Calculated properties

Formula; Space group; System; Method; Remark; Overall energy of reaction per atom etched [eV]
F-covered monoclinic ZrO2(-111), 18.0 F atoms/nm²; -; reaction Zr* + 4 F* + 4 HBr(g) → Zr vacancy + ZrBr4(g) + 4 HF(g) at a top Zr atom (originally bonded to already come out onto the surface, 6.4 Å from its site, and has 6 F), in a rebuilt form of the surface, 1.33 nm² cell; RPBE//r2SCAN+rVV10; "r2SCAN+rVV10 missed its lab check on which materials etch; the surface has many rebuilt forms, and lower ones may exist; the surface is metastable, as it has a lower form"; 1.83
(111) CaF2 surface; -; reaction Ca* + 2 F* + SiBr4(g) → Ca vacancy + CaFBr(g) + SiFBr3(g) at a top Ca atom (originally bonded to 7 F), 1.52 nm² cell; RPBE//r2SCAN+rVV10; r2SCAN+rVV10 missed its lab check on which materials etch; 3.98
HfF4 (bulk); C2/c; etch reaction HfF4(s) + 4 C2H6(g) → Hf(C2H5)4(g) + 4 HF(g); r2SCAN+rVV10; -; 12.88
Cu(111) with an adatom; -; reaction Cu* + HCl(g) + 2 PMe3(g) → CuCl(PMe3)2(g) + 0.5 H2(g) at the added Cu atom (originally bonded to 3 Cu), 1.37 nm² cell; r2SCAN+rVV10; not checked against measurements; -2.11
F-terminated α-Al2O3(0001) (15.3 F/nm²); -; reaction Al* + 3 F* + 3 Hhfac(g) → Al vacancy + Al(hfac)3(g) + 3 HF(g) at a top Al atom (originally bonded to 3 O and 3 F), 1.37 nm² cell; RPBE//r2SCAN+rVV10; r2SCAN+rVV10 missed its lab check on which materials etch; 1.99
LaF3(0001); -; reaction La* + 3 F* + 2 HCOOH(g) → La vacancy + LaF(HCOO)2(g) + 2 HF(g) at a top La atom (originally bonded to 9 F), 1.33 nm² cell; ωB97M-V//r2SCAN+rVV10; r2SCAN+rVV10 missed its lab check on which materials etch; 6.16
(10-14) MgCl2 surface; -; reaction Mg* + 2 Cl* + NMe3(g) → Mg vacancy + MgCl2(NMe3)(g) at a top Mg atom (originally bonded to 5 Cl), 1.56 nm² cell; RPBE//r2SCAN+rVV10; not checked against measurements; 1.01
bulk Ga2O3; C2/m; etch reaction 1/2 Ga2O3(s) + 3 CF3COOH(g) → Ga(CF3COO)3(g) + 1.5 H2O(g); HSE06-D3(BJ)//r2SCAN+rVV10; only r2SCAN+rVV10 has a lab check's verdict; 0.81
(10-14) NiCl2 surface; -; reaction Ni* + 2 Cl* + 2 N2H4(g) → Ni vacancy + NiCl2(N2H4)2(g) at a top Ni atom (originally bonded to 5 Cl), 1.44 nm² cell; RPBE//r2SCAN+rVV10; "not checked against measurements; another spin state is close in energy"; -0.68
amorphous AlF3; -; reaction Al* + 3 F* + 3 Hacac(g) → Al vacancy + Al(acac)3(g) + 3 HF(g) at a top Al atom (originally bonded to 5 F), 1.39 nm² cell; r2SCAN+rVV10; "this method missed its lab check on which materials etch; one site of one small amorphous model"; 3.18
(100) HfF4 surface; -; reaction Hf* + 4 F* + 2 Hacnac(g) → Hf vacancy + HfF2(acnac)2(g) + 2 HF(g) (acnac = 4-iminopent-2-en-2-olate) at a top Hf atom (originally bonded to 6 F), 1.52 nm² cell; r2SCAN+rVV10; this method missed its lab check on which materials etch; 3.39
(110) ZnF2 surface; -; reaction Zn* + 2 F* + 2 Ga(NMe2)3(g) → Zn vacancy + Zn(NMe2)2(g) + 2 GaF(NMe2)2(g) at a top Zn atom (originally bonded to 5 F), 1.65 nm² cell; RPBE//r2SCAN+rVV10; r2SCAN+rVV10 missed its lab check on which materials etch; 1.36
(10-10) surface of fluorinated wurtzite-type ZnO, 11.9 F atoms/nm²; -; reaction Zn* + 2 F* + 2 NMe3(g) → Zn vacancy + ZnF2(NMe3)2(g) at a top Zn atom (originally bonded to 4 F and 1 O), 1.34 nm² cell; rev-vdW-DF2//r2SCAN+rVV10; "not checked against measurements; the surface is metastable, as it has a lower form"; 0.37
(111) SrF2 surface; -; reaction Sr* + 2 F* + Al(CH3)3(g) → Sr vacancy + SrF(CH3)(g) + AlF(CH3)2(g) at a top Sr atom (originally bonded to 7 F), 1.29 nm² cell; HSE06-D3(BJ)//r2SCAN+rVV10; r2SCAN+rVV10 missed its lab check on which materials etch; 7.28
(110) MgF2 surface; -; reaction Mg* + 2 F* + pyridine(g) → Mg vacancy + MgF2(py)(g) (py = pyridine) at a top Mg atom (originally bonded to 5 F), 1.58 nm² cell; r2SCAN+rVV10; not checked against measurements; 4.71
GaF3 (bulk); R-3c; etch reaction GaF3(s) + TMEDA(g) → GaF3(TMEDA)(g) (TMEDA = tetramethylethylenediamine); HSE06-D3(BJ)//r2SCAN+rVV10; only r2SCAN+rVV10 has a lab check's verdict; 0.43
(-111) surface of β-ZrF4; -; reaction Zr* + 4 F* + 3 HCl(g) → Zr vacancy + ZrFCl3(g) + 3 HF(g) at a top Zr atom (originally bonded to 6 F), 1.80 nm² cell; RPBE//r2SCAN+rVV10; r2SCAN+rVV10 missed its lab check on which materials etch; 1.25
amorphous HfO2 (6.7 F nm⁻²); -; reaction Hf* + 4 F* + H2(g) → Hf vacancy + HfHF3(g) + HF(g) at a top Hf atom (originally bonded to 5 F and 1 O), 1.19 nm² cell; ωB97M-V//r2SCAN+rVV10; "r2SCAN+rVV10 missed its lab check on which materials etch; one patch of a glass that a learned potential made; the surface is metastable, as it has a lower form"; 6.49
ScF3(100) at its sixfold site; -; reaction Sc* + 3 F* + 2 HI(g) → Sc vacancy + ScFI2(g) + 2 HF(g) at a top Sc atom (originally bonded to 6 F), 1.62 nm² cell; RPBE//r2SCAN+rVV10; "r2SCAN+rVV10 missed its lab check on which materials etch; includes a rearrangement of the surface; the vacancy's form may be peculiar to r2SCAN+rVV10"; 4.67
Ru(0001) with an adatom; -; reaction Ru* + 3 HCOOH(g) → Ru(HCOO)3(g) + 1.5 H2(g) at the added Ru atom (originally bonded to 3 Ru), 1.57 nm² cell; RPBE//r2SCAN+rVV10; "not checked against measurements; its electronic state is in doubt"; 1.07
(10-14) MnCl2 surface; -; reaction Mn* + 2 Cl* + 2 pyridine(g) → Mn vacancy + MnCl2(py)2(g) (py = pyridine) at a top Mn atom (originally bonded to 5 Cl), 1.58 nm² cell; HSE06-D3(BJ)//r2SCAN+rVV10; not checked against measurements; 0.69
fluorinated bixbyite In2O3(111), F areal density 3.4 × 10¹⁴ cm⁻²; -; reaction In* + 3 F* + 3 Al(CH3)3(g) → In vacancy + In(CH3)3(g) + 3 AlF(CH3)2(g) at a top In atom (originally bonded to 3 O and 3 F), 1.78 nm² cell; rev-vdW-DF2//r2SCAN+rVV10; r2SCAN+rVV10 missed its lab check on which materials etch; 1.77
CaO (bulk); Fm-3m; etch reaction CaO(s) + 2 H(Me2amd)(g) → Ca(Me2amd)2(g) + H2O(g) (Me2amd = N,N'-dimethylacetamidinate); r2SCAN+rVV10; -; 2.08
Ir(111) with an adatom; -; reaction Ir* + 2 Hacac(g) → Ir(acac)2(g) + H2(g) at the added Ir atom (originally bonded to 3 Ir), 1.59 nm² cell; RPBE//r2SCAN+rVV10; "not checked against measurements; its electronic state is in doubt"; 0.81